When an O atom (bonded to 2 In, 1 Ga and 1 Zn; 3.84 Å from the defect) at an O vacancy (charge +2; the missing O was bonded to 1 In, 1 Ga and 1 Zn; nearest metals Zn at 2.4 Å, In at 2.5 Å, Ga at 2.8 Å, Zn at 3.1 Å and Zn at 3.3 Å) in amorphous 1:3:2 indium-gallium-zinc oxide is calculated with LAK on r²SCAN geometries (remark: such values missed their lab check; a learned potential made the glass), the C_Q (e²qQ/h) of ¹⁷O is 2.47 MHz.
When cyclo[C(CH3)CH2CH2CHCH] adsorbed on Si-terminated HfSi(210) (axes b < c < a) is calculated with r²SCAN+rVV10//rev-vdW-DF2 (remark: the same calculation in rev-vdW-DF2 missed its lab check), the ΔE_form (ref. CH4(g) and H2(g)) is 5.70 eV.
When wurtzite AlN with Ca on 4.17% of the cation sites and V on 2.08% of the cation sites (stress-free, one quasi-random Al45Ca2VN48 cell, uniform polarization reversal through the layered hexagonal structure) is calculated with r²SCAN+rVV10, the mean anion displacement between the two polarization states, relative to the cations is 1.174 Å and the path-averaged dynamical charge of the anion is -2.98 e.
We ran scalar-relativistic PBE0 on the sulfur–antimony neutral-atom pair in isolation (lowest electronic state found, relative to the separate atoms) (remark: not checked against measurements) and found that its interaction potential at an internuclear distance of 1.2 Å is 60.42 eV, its interaction potential at an internuclear distance of 1.3 Å is 39.74 eV, its interaction potential at an internuclear distance of 1.4 Å is 25.12 eV, its interaction potential at an internuclear distance of 1.5 Å is 14.88 eV, its interaction potential at an internuclear distance of 1.6 Å is 7.858 eV and its interaction potential at an internuclear distance of 1.8 Å is 0.113 eV.
We ran DFT-r2SCAN on As substituting for Si at the Σ5 (001) twist grain boundary in diamond-cubic Si (substituting for Si 1.2 Å from the boundary plane, charge 0, one solute atom per 1.48 nm²) (remark: not checked against measurements; a carrier is delocalized, so it depends on the cell's size) and found that its E_seg relative to a substitutional site in bulk Si (negative if bound) is -0.28 eV.
We ran DFT-r2SCAN on a free-standing (110) slab, 2.95 nm thick, of RuAl [Pm-3m, cubic] (14 atomic layers, with 7.9 N atoms/nm² adsorbed in an ordered layer on the top face) (remark: not checked against measurements; magnetic here, unlike the bulk, perhaps spuriously) and found that its adsorption energy per N atom relative to ½ N2 (negative = bound, no ZPE) is -0.17 eV.
We ran r²SCAN+rVV10 on a free-standing (112) film of 8 cation layers cut from anatase (I41/amd) TiO2 (bare) (remark: not checked against measurements; the k-mesh can miss a band edge) and found that its ionisation energy (mean of both faces) is 8.16 eV, its mean electron affinity of the two faces is 5.53 eV and its theoretical E_gap (counting any surface states) is 2.63 eV.
We ran scalar-relativistic CCSD(T) on an isolated pair of neutral P and Zn atoms (lowest electronic state found, head-on collision, by centre-of-mass energy) (remark: not checked against measurements) and found that its r_min at 1000 eV is 0.4774 Å and its r_min at 3000 eV is 0.319 Å.